{"compound": "Bi4As3", "space_group": "R-3m", "system": "neutral C interstitial, 28-atom cell, Bi-rich", "method": "SevenNet-0 (machine-learned potential)", "formation energy [eV]": 3.02}
{"compound": "ordered SrIrSi2.5Ge0.5", "space_group": "Amm2, #38", "method": "r2SCAN", "density [g/cm³]": 6.910, "mean distance to the nearest neighbour [Å]": 2.555, "lattice constant a [Å]": 6.099, "lattice constant b [Å]": 6.069, "lattice constant c [Å]": 10.03, "mean distance from Ge to its nearest neighbour [Å]": 2.476}
{"compound": "InAl2AsSb2", "space_group": "Cm", "method": "HSE06", "volume [Å³/atom]": 28.9}
{"compound": "ordered Cd0.75Hg0.25S", "space_group": "Pm, #6", "method": "PBEsol", "electron effective mass [m_e]": 0.07}
{"compound": "L12 Fe3Ga", "method": "mBEEF", "magnetic moment [μB/atom]": 1.82}
{"compound": "Sr2PdNi3Sn4", "space_group": "P-4m2, #115", "system": "Ni(Sn) (q = 0) (site 3 of 3), simulation box of 30 atoms", "method": "r2SCAN+rVV10", "density of states within about 0.4 eV of the Fermi level [states/eV per atom]": 0.609}
{"compound": "SrV2O6 (strontium metavanadate)", "space_group": "C2/m, #12", "system": "Y(Sr), 1/6 substitution", "method": "DD-PBE0", "calculated widest gap near the Fermi level [eV]": 3.142, "net spin moment of the cell [μB]": 1, "largest spin moment on one atom [μB]": 0.210}
{"compound": "Ta5W2", "space_group": "R-3m, #166", "system": "W(Ta) (q = 0) (next to 7 Ta and 1 W), supercell of 28 atoms, under tungsten-rich conditions", "method": "r2SCAN", "formation energy [eV]": -0.33}
{"compound": "Hf3Zr3In", "space_group": "P63/m, #176", "system": "V(Hf) (q = 0), vs. pure elements, 28 atoms/cell", "method": "MS-PBEl", "remark": "doubtful: it includes the strain energy of another functional's geometry", "formation energy [eV]": 2.17}
{"compound": "BaZn2Bi2 (10-11) surface", "space_group": "P-3m1, #164", "system": "3.6 Å slab", "method": "optPBE-vdW", "ionization potential [eV]": 4.01}
{"compound": "BaZrO3", "space_group": "R-3c", "system": "(11-20) surface, 11.8 Å film", "method": "HSE06", "electron affinity [eV]": 1.75}
{"compound": "CaRhAl11", "space_group": "P-1, #2", "system": "Ca(Al) (q = 0) (next to 10 Al), simulation box of 26 atoms", "method": "r2SCAN", "mean outward shift of the defect site's first shell of neighbours [Å]": 0.073, "largest shift of a host atom [Å]": 0.105}
{"compound": "SrCu2B2O6", "space_group": "I4/mcm, #140", "system": "Ba(Sr), 1/4 substitution", "method": "PBEsol+DMFT", "remark": "not the ground state", "largest lasting moment of a d shell in the paramagnet [μB]": 0.836, "largest instantaneous moment of a d shell [μB]": 0.931}
{"compound": "ordered Mg0.2Hg0.8Se0.4S0.4Te0.2", "space_group": "C2, #5", "method": "r2SCAN", "mean distance from S to its 4 nearest neighbours [Å]": 2.549, "mean distance from Se to its 4 nearest neighbours [Å]": 2.670}
{"compound": "bcc tungsten", "lab value": "bulk modulus 310 GPa (bcc, 298 K)", "method": "PBEsol", "bulk modulus [GPa]": 324}
{"compound": "HgSb2 (110) surface", "space_group": "I41/amd, #141", "system": "10.3 Å slab", "method": "PBEsol", "surface energy [J/m2]": 0.54}
{"compound": "Ge2ZrF8", "space_group": "C2/m", "system": "Cl substituting for F (site 3 of 3), 1 in 32", "method": "rVV10", "remark": "doubtful: the cells may differ in a second way, such as a distortion that only some of them made, so their differences needn't come from the stated change", "substitution energy [eV]": 2.32}
{"compound": "Ag6SiSO8", "space_group": "I41/amd", "method": "M06-SX", "calculated gap between filled and empty levels [eV]": 1.257}
{"compound": "Ni2AuGa", "space_group": "Pmma, #51", "method": "PBEsol", "volume [Å³/atom]": 12.7}
{"compound": "AgRa2ReS2O4", "space_group": "I4/mmm", "method": "OFR2", "volume [Å³/atom]": 19.4}
{"compound": "Pb5SSe2Te2", "space_group": "Immm", "system": "neutral Se-on-Pb antisite (next to 2 S and 4 Te), 30-atom cell", "method": "r2SCAN", "calculated widest gap near the Fermi level [eV]": 0.507, "calculated gap between filled and empty levels [eV]": 0.507}
{"compound": "Mg2SiSe4", "space_group": "Fd-3m, #227", "method": "PET-MAD-S 1.6 (machine-learned potential)", "volume [Å³/atom]": 22.1}
{"compound": "Ta3Nb4C3N4", "space_group": "P3m1", "system": "S substituting for N (site 3 of 4), 25% S", "method": "HSE06", "density of states within about 0.4 eV of the Fermi level [states/eV per atom]": 0.309}
{"compound": "L12 TiAl3", "space_group": "Pm-3m", "system": "Ir substituting for Ti, 25% Ir", "method": "WC", "density of states within about 0.4 eV of the Fermi level [states/eV per atom]": 0.463}
{"compound": "Zn2HgIn3P3S3", "space_group": "Cm, #8", "method": "r2SCAN", "hole mass (harmonic mean over directions) [m_e]": 0.233, "energy of mixing from HgInPS and ZnInPS in the R3m structure [meV/atom]": -6.213}
{"compound": "CrPd3Au2", "space_group": "P2/m", "system": "Co substituting for Pd (next to 6 Au, 2 Cr and 4 Pd), 1 in 12", "method": "HSE06", "density of states within about 0.4 eV of the Fermi level [states/eV per atom]": 0.322, "spin polarisation near the Fermi level [%]": -4.72, "net spin moment of the cell [μB]": 2.902, "largest spin moment on one atom [μB]": 3.904}
{"compound": "Cs2LiAlH6", "space_group": "Fm-3m, #225", "method": "AM05", "calculated band gap [eV]": 2.07}
{"compound": "Zr4NbC5", "space_group": "R-3m", "method": "PBEsol", "bulk modulus [GPa]": 252}
{"compound": "W2RhCo", "space_group": "I4/mmm, #139", "system": "Cu(Co), 1/8 substitution", "method": "r2SCAN+rVV10", "density of states within about 0.4 eV of the Fermi level [states/eV per atom]": 0.551}
{"compound": "Sm2Mo2C3", "space_group": "C2/m", "method": "HISS", "calculated band gap [eV]": 0.00}
{"compound": "Ti4GaC2Se (11-20) surface", "space_group": "P-6m2, #187", "system": "7.8 Å slab", "method": "rMS-RPBEl", "remark": "doubtful: it includes the strain energy of another functional's geometry", "surface energy [J/m2]": 2.05}
{"compound": "Hf6Zr2CN7", "space_group": "Pmmm, #47", "system": "V(Hf) (q = 0) (site 1 of 4), simulation box of 32 atoms", "method": "r2SCAN+SOC", "density of states within about 0.4 eV of the Fermi level [states/eV per atom]": 0.241}